Formula, Space group, Case, Theory, Remark, Ru–Ru distance for the most elongated neighbor pair under 8% compressive strain [Å], Ru–Ru distance for the most elongated neighbor pair under 10% compressive strain [Å], Ru–Ru distance for the most elongated neighbor pair under 12% compressive strain [Å], Ru–Ru distance for the most elongated neighbor pair under 14% compressive strain [Å], Ru–Ru distance for the most elongated neighbor pair under 14.7% compressive strain [Å], Ru–Ru distance for the most elongated neighbor pair under 15.4% compressive strain [Å]
ruthenium, "Fm3̄m, No. 225", "compression ∥ [110], all other σ_ij = 0", r2SCAN, past the first instability in r2SCAN, 2.683, 2.691, 2.702, 2.719, 2.736, 2.752